First-principles data

Task: estimate the RPBE//rev-vdW-DF2 result for the reaction Ru(C6H6)(tmm)* → Ru(cyclo[CCHCHCHCHCH])(tmm)* + H* on Ru(0001) (tmm: trimethylenemethane).
Answer: energy of the transition state relative to the gas-phase reactant 0.94 eV

Task: estimate the rev-vdW-DF2 result for the loss of one O atom from adsorbed MoO2Cl2 to the Mo(110) surface, leaving MoOCl2* and O*, at a chlorine precoverage of 8.0 atoms per nm² (1.12 nm² cell) (remark: this method missed its lab check on clean surfaces' barriers; the saddle has no imaginary mode on a rigid slab; the layer rearranges into a higher form than its reference, and a lower one may exist).
Answer: energy of the transition state relative to the gas-phase reactant -0.74 eV and energy of the transition state less that on the clean surface, both relative to the gas 3.96 eV